Calculated properties

DFT (r2SCAN) run on hexagonal NbB₂ (niobium diboride) (space group P6/mmm, #191) finished: lattice parameter a = 3.101 Å, lattice constant c = 3.322 Å; vs expt.: a = 3.085, c = 3.311 Å (C32, B-rich)
RPBE on r2SCAN geometries run on hexagonal TiB₂ (titanium diboride) (space group P6/mmm, #191), lithium incorporated on the titanium sublattice (Li(Ti)) (remark: not checked against measurements; may not be converged with the cell's size) finished: Li impurity formation energy, referenced to bulk Li and bulk Ti = 2.98 eV
r2SCAN ΔSCF on r2SCAN+rVV10 geometries run on bare Co(0001) slab, C atom (in C2H5; bonded to 2 H and C, and to 3 Co of the surface) of the adsorbed product of the step ZnEt2 → ZnEt* + Et*, coverage 1.19 × 10¹⁴ cm⁻² (remark: its lab check passed, but had no case like this; the product may have lower forms) finished: C 1s binding energy (referenced to the Fermi level, calibrated to one measured line) = 284.04 eV
DFT (PBEsol) run on H-terminated Si(110) (apart from the reaction site), band of the bend of SiH bonded to Ge and two Si (2 modes per cell) beside the reacting site before the step AsH3(g) → AsH2* + H* (at two bonded surface atoms (bare Ge and bare Ge)), lateral cell size 1.3 nm² (remark: not checked against measurements) finished: absolute IR intensity A per cell (E-field perpendicular to the surface) = 1.1 km/mol
r2SCAN on r2SCAN+rVV10 geometries run on bare anatase TiO2(101), surface Ti atom (bonded to 5 O, and to O of the adsorbate; 0.6 Å below the adsorbate-free surface's top heavy atom) beside intact adsorbed AlMe2(OiPr), coverage 0.86 per nm² finished: ground-state partial charge on Ti from Bader analysis = 2.32 e
DFT (r2SCAN) run on amorphous oxide with a metal composition of In:Ga:Zn = 4:1:1, In atom (bonded to 6 O; 2.82 Å from the defect) at interstitial H (charge +1; as a hydroxyl; nearest metals Zn at 2.4 Å, Ga at 2.5 Å, In at 2.6 Å, In at 2.8 Å and In at 2.9 Å) (remark: not checked against measurements; a learned potential made the glass; without the cell's charged background, about 0.2 eV higher per unit of positive charge; with the core hole its sign may differ) finished: initial-state chemical shift of the In 1s binding energy from its mean in the defect-free film = 0.50 eV, defect-induced initial-state shift in the In 1s binding energy of the same atom = 0.21 eV
optB88-vdW//rev-vdW-DF2 run on Rh(CO)₂ adsorbate on the RhAl(110) slab with mixed Al–Rh termination and a pre-existing Al adlayer of 11.9 atoms/nm², simulation cell of 1.01 nm² in the surface plane (remark: the same calculation in rev-vdW-DF2 missed its lab check on clean surfaces) finished: formation energy taking Rh(s), CH₄(g), H₂O(g) and H₂(g) as the reference states = 1.73 eV, change in E_ads with respect to the pristine surface (positive = less strongly bound) = -0.33 eV
DFT (PBEsol) run on OH-terminated α-cristobalite SiO₂(101) with 4.9 single Si-OH groups per nm², band of the O-H stretch of weakly hydrogen-bonded OH bonded to In and Si (one mode per cell) at the reacting site after the step O-SiMe3* + InMe3 → O-InMe2* + SiMe4 (earlier: SiMe3(NMe2) binds at O-H and loses NMe2 as HNMe2), lateral cell size 1.6 nm² (remark: not checked against measurements; another conformer than in r2SCAN+rVV10; the product may have lower forms; rough, from few k-points) finished: integrated IR absorption intensity per cell, summed over both in-plane polarisations = 760 km/mol
r2SCAN with HSE06 band edges run on cubic Al₃InP₄ (space group P4̄3m, #215), tantalum incorporated on the indium sublattice (Ta(In)), atomically ordered alloy finished: most positive thermodynamically stable charge state = 2 e, minimum stable charge state = 0.00 e
DFT (r2SCAN) run on P diffusion along the (10-11)[1-210] symmetric tilt grain boundary in hcp Ru (remark: this method missed its lab check) finished: activation enthalpy of diffusion in the [12̄10] direction, including any defect formation enthalpy = 3.32 eV, activation enthalpy of diffusion in the [101̄2̄] direction, including any defect formation enthalpy = 4.10 eV, activation energy difference relative to bulk diffusion, along the easiest direction = -0.30 eV, segregation-corrected activation energy difference, Q_gb + E_seg − Q_bulk (easiest direction) = -1.43 eV
DD-PBE0 on HSE06 geometries run on monoclinic hafnium(IV) oxide (space group P2₁/c, #14), hydrogen-zirconium pair (Hᵢ–Zr(Hf)), charge 0, spin 1/2, about C1 symmetry, nucleus: Hf with 7 O at 2.05 to 2.25 Å, 3.34 Å from the atom with the most spin (remark: this charge is never the stable one) finished: ∫(ρ↑ − ρ↓) dV over the atom's Voronoi cell = 0.026 electrons
DD-r2SCAN run on AlN (aluminium nitride), vacancy-calcium pair (V(Al)–Ca(Al)), total spin moment of 0 μB in the 0 charge state and 1 μB in the -1 charge state (remark: a lower electronic state was found; such values missed their lab check) finished: vertical PL energy, conduction band electron captured by the defect at q = 0 = 3.00 eV, vertical absorption energy for exciting an electron from the defect at charge -1 to the conduction band = 5.39 eV, vertical emission energy for radiative capture of a hole by the defect in charge state -1 = 1.26 eV, vertical photoionization energy for hole emission from charge state 0 = 3.65 eV
RPBE-D3(0) on r2SCAN+rVV10 geometries run on one F atom on free-standing monolayer h-BN with a 21.8° tilt boundary of pentagons and heptagons, with N-N bonds, the relaxed defect's two sides differ, and one is called the upper, where it lands from below finished: M_tot (spin) = 1 μ_B
r2SCAN with a full core hole run on amorphous oxide with a metal composition of In:Ga:Zn = 1:1:2, O atom (of a hydroxyl; neighbours Zn at 2.03 Å (which has 4 O), Zn at 2.11 Å (5 O), In at 2.18 Å (6 O); H at 0.983 Å; 0.98 Å from the defect) at interstitial H (charge +1; as a hydroxyl; nearest metals In at 2.5 Å, Zn at 2.5 Å, Zn at 2.5 Å, Ga at 2.9 Å and In at 3.2 Å), broadening = 1 eV, energy calibrated to expt. ZnO peak (remark: not checked against measurements; a learned potential made the glass) finished: oxygen K-edge photoabsorption cross section at peak 1 of 2 = 1.48 Mb, O K-edge XAS intensity at the top of peak 2 of 2 (as a cross section) = 0.73 Mb
r2SCAN on HSE06 geometries run on wurtzite GaN (space group P63mc), interstitial Ir, charge +2, spin 1/2, about Cs symmetry, nucleus: Ga with 3 N at 1.86 to 2.08 Å and 1 Ir at 2.33 Å, 2.33 Å from the atom with the most spin, mean of 2 alike (remark: this charge is never the stable one) finished: ⁶⁹Ga quadrupole coupling constant = 60.6 MHz, ∫(ρ↑ − ρ↓) dV over the atom's Voronoi cell = 0.000 electrons
r2SCAN+rVV10 run on Hf₀.₇₅Zr₀.₂₅O₂:Ca (3.12 cat%) in the monoclinic P21/c phase with compensating V_O on 1.56% of sites, zero stress, one Hf₂₃Zr₈CaO₆₃ special quasirandom structure (SQS) finished: mean static dielectric constant at fixed strain = 17.7, lowest principal clamped static permittivity ε^S = 14.7, second-largest principal static permittivity at constant strain = 18.5, highest principal static k value at fixed strain = 19.9